Calculated properties

crystal, space group, case, functional, result
cubic Co3NiSi8, Pm-3m, external pressure of 12 GPa, r2SCAN, density of states within about 0.4 eV of the Fermi level 0.262 states/eV per atom
orthorhombic NbSiC2, Ima2, -, PBE, density of states within about 0.4 eV of the Fermi level 0.429 states/eV per atom; energy relative to the R3m order 47.87 meV/atom
monoclinic In2AlN2As, Pm, (010) in-plane biaxial strain of +1.6%, rVV10, density of states within about 0.4 eV of the Fermi level 0.161 states/eV per atom
trigonal MnFe2Ni9, P-3m1, -, PBEsol, density of states within about 0.4 eV of the Fermi level 0.843 states/eV per atom; spin polarisation near the Fermi level -34.69 %; largest spin moment on one atom 3.168 μB